Compound & Space group & Case & Method & Remark & Highest phonon wavenumber at q = 0 (without LO–TO splitting) [cm⁻¹] \\
\hline
MoSi2-type Ti2Pd & I4/mmm & -1.5% biaxial strain in the (100) plane & HSE06 hybrid DFT & without LO-TO splitting & 332 \\